Q: What does a constant relaxation time in r2SCAN with spin-orbit coupling give for AuSbTe in C2/c (temperature: 600, doping: 19)?
A: The n-type Seebeck coefficient S (10¹⁹ cm⁻³, 600 K, CRTA) is -161 uV/K and the p-type Seebeck coefficient S (10¹⁹ cm⁻³, 600 K, CRTA) is 92 uV/K.

Task: estimate the r2SCAN meta-GGA result for Lu2Hf5N8 in I4/mmm.
Answer: ρ 11.90 g/cm³, energy relative to competing phases 89 meV per atom, cohesive energy (E_coh) 7.14 eV atom⁻¹ and density of states at the Fermi level 0.13 per eV per atom

Q: What does r2SCAN, Reuss's bound at 300 K give for lambda-NdBO₃?
A: The bulk modulus (Reuss bound) at 300 K calculated with r²SCAN is 113.4 GPa.

Task: estimate the r2SCAN meta-GGA result for the (101) surface of gallium aluminum sulfide (GaAl₃S₆) in Pc.
Answer: surface energy σ 0.55 J/m2

Q: What does r2SCAN meta-GGA give for V₅PS₃ in Cm (remark: the magnetic order is undecided)?
A: The site magnetic moment (max.) is 0.89 μ_B, the net magnetization is 0.00 T, the absolute spin polarisation at the Fermi level is 0.00 % and the ferromagnetic stabilization energy relative to the lowest competing magnetic order is -8 meV per magnetic atom.

Task: estimate the r2SCAN meta-GGA result for the (11-20) surface of RbGa5SnP6 in P3m1.
Answer: work function Φ 4.36 eV

Q: What does r2SCAN meta-GGA give for Tl₃InSb₂Te₂Se₄ in C2/m (remark: without LO-TO splitting)?
A: The highest Γ-point phonon frequency is 172 1/cm.

Task: estimate the GGA-PBEsol result for titanium tantalum niobium nitride (TiTa₂Nb₂N₆) in C2/m.
Answer: formation energy per atom -1.36 eV atom⁻¹

Task: estimate the r2SCAN+rVV10 result for potassium palladium phosphide (K₂PdP₂) in Cmcm (remark: the magnetic order is undecided).
Answer: total magnetic moment per atom 0.13 μ_B/atom

Task: estimate the HSE06 with independent particles, at long wavelengths result for magnesium indium molybdenum fluoride (MgInMoF₆) in Imma (wavelength: 193).
Answer: HSE06 independent-particle refractive index in the long-wavelength limit 1.61 and static birefringence Δn (HSE06, IPA) 0.116

Task: estimate the r2SCAN+rVV10 result for gallium telluride (Ga₂Te₅) in Cmc2₁.
Answer: κph,a (300 K, r2SCAN BTE) 5.87 W/(m K), b-axis κl at T = 300 K obtained by solving the BTE with the r²SCAN functional 1.34 W/(m K), lattice contribution to the c-axis thermal conductivity at 300 K from Boltzmann transport theory at the r2SCAN level 0.67 W/(m K), r2SCAN BTE mean free path Λ50 at 50% thermal conductivity accumulation at 300 K 26.2 nm, average LTC at 300 K excluding isotope scattering, from r2SCAN Boltzmann transport calculations 2.67 W/(m K) and relative weight of four-phonon processes in the scattering of heat-conducting phonons at 300 K (r2SCAN Boltzmann transport) 9.2 %

Task: estimate the DD-r2SCANH with spin-orbit coupling result for indium gallium nitride (InGa₂N₃) in Cc.
Answer: DD-r²SCANH direct–fundamental gap difference Eg,dir − Eg 0.00 eV

Q: What does Boltzmann equation in PET-MAD, on a structure that the potential relaxed and DFT didn't give for VIrSn in F-43m (temperature: 300, grain: 50)?
A: The direction-averaged κL for 50 nm grains at 300 K from the phonon BTE with an MLIP is 4.90 W/(m K).

Task: estimate the GGA-PBEsol result for Hf2NH2 in P-3m1.
Answer: total magnetic moment per atom 0.00 μ_B/atom

Q: What does r2SCAN meta-GGA give for chromium aluminum boride (Cr₄AlB₄) in Immm?
A: The site magnetic moment (max.) is 0.63 μ_B, the net magnetization is 0.00 T, the absolute spin polarisation at the Fermi level is 0.00 % and the ferromagnetic stabilization energy relative to the lowest competing magnetic order is -5 meV per magnetic atom.

Q: What does HSE06 hybrid DFT give for BeB₂O₄ in Cc?
A: The calculated VBM–CBM gap is 9.83 eV.

Task: estimate the r2SCAN meta-GGA result for titanium niobium boride (Ti₂NbB₆) in R-3m.
Answer: bulk resistivity at room temperature 5.8 μΩ-cm

Q: What does G0W0 from r2SCAN, with spin-orbit coupling where it matters, at 300 K give for ZnIn₂Ga₂As₄Te in R3m?
A: The G0W0 electron density-of-states effective mass is 0.04 m_e.

Q: What does HSE06+D3 give for mercury iodide (HgI₂) in Cmce?
A: The formation energy per atom is -0.33 eV atom⁻¹.
Experimentally, HgI2 (red α, tetragonal, P42/nmc) has a formation enthalpy of -105.4 kJ/mol.

Q: What does HSEsol give for magnesium mercury telluride (Mg₃HgTe₄) in P-43m?
A: The V/N is 33.3 A^3/atom.

Q: What does r2SCAN+rVV10 give for thallium vanadium oxide (Tl₅VO₅) in P1 (ISPIN = 1)?
A: The elastic shear modulus is 9.2 GPa and the Young's modulus of elasticity is 25 GPa.

Q: What does r2SCAN+U give for potassium sodium nickel oxide (K₃NaNi₂O₄) in C2/m?
A: The total magnetic moment per atom is 0.00 μ_B/atom.

Q: What does HSE06 hybrid DFT give for AlN in F-43m (temperature: 300)?
A: The maximum directional lattice thermal conductivity κ_lat at T = 300 K (BTE with HSE06 force constants) is 313.58 W/(m K), the mean phonon thermal conductivity κph at 300 K for isotopically pure material (Boltzmann transport, HSE06) is 313.91 W/(m K), the proportion of heat-carrying phonon scattering due to 4-phonon interactions at 300 K (Peierls-Boltzmann equation, HSE06 hybrid functional) is 2.0 %, the phonon MFP at 50% of cumulative κL at 300 K from the HSE06 Boltzmann transport equation is 168.1 nm, the κL along a at 300 K (HSE06, BTE) is 313.58 W/(m K) and the κL along b at 300 K (BTE, HSE06) is 313.58 W/(m K).
Experimentally, AlN (wurtzite, P63mc) has a thermal conductivity of 2.5 W/(cm K), or 250 W/(m K) (single crystal, 300 K).

Q: What does GGA-PBEsol give for rhenium boride (ReB) in P-6m2?
A: The formation energy per atom is -0.32 eV atom⁻¹.

Task: estimate the r2SCAN+rVV10 result for the (0001) surface of CrN₂H₂ in P6₃/mmc (ISPIN = 1).
Answer: surface energy σ 0.21 J/m2

Task: estimate the G0W0 from r2SCAN result for platinum germanide (PtGe₂) in Pnnm.
Answer: inelastic lifetime τ of 2 eV electrons in the G0W0 approximation 10.5 fs, hot-electron inelastic mean free path at 2 eV calculated with G0W0 8.4 nm, hot-electron inelastic mean free path at 5 eV calculated with G0W0 2.6 nm, G0W0 hole lifetime at 2 eV 5.9 fs and inelastic scattering length of holes at 2 eV in the G0W0 approximation 2.9 nm

Task: estimate the r2SCAN+U result for low-temperature tetragonal La₂NiO₄.
Answer: ρ 6.95 g/cm³ and energy relative to competing phases 10 meV per atom
In experiments on La2NiO4 (Fmmm), the density is 7.02 g/cm³ (powder, 298 K, from literature cell parameters, X-ray density).

Q: What does r2SCAN meta-GGA give for ScHfZrN3 in I4mm?
A: The elastic shear modulus is 183 GPa and the Young's modulus of elasticity is 442 GPa.

Task: estimate the r2SCAN+rVV10 result for lithium mercury gallium selenide (LiHg₂GaSe₄) in I-42m (temperature: 300).
Answer: lattice contribution to the thermal conductivity at 300 K, maximized over direction (Boltzmann equation, r2SCAN functional) 0.64 W/(m K), average LTC at 300 K excluding isotope scattering, from r2SCAN Boltzmann transport calculations 0.59 W/(m K), relative weight of four-phonon processes in the scattering of heat-conducting phonons at 300 K (r2SCAN Boltzmann transport) 38.8 %, r2SCAN BTE mean free path Λ50 at 50% thermal conductivity accumulation at 300 K 4.9 nm, κph,a (300 K, r2SCAN BTE) 0.64 W/(m K) and b-axis κl at T = 300 K obtained by solving the BTE with the r²SCAN functional 0.64 W/(m K)

Q: What does r2SCAN+rVV10 give for RbAg2 in P6/mmm?
A: The difference in reflectivity between polarization directions at a wavelength of 633 nm is 37 points.

Task: estimate the r2SCAN meta-GGA result for the Cs-Y-Bi compound Cs₂YBi in Cmcm.
Answer: formation energy per atom -0.44 eV atom⁻¹

Task: estimate the HSE06 hybrid DFT result for ZnP₈Te in P2₁/m.
Answer: calculated VBM–CBM gap 0.27 eV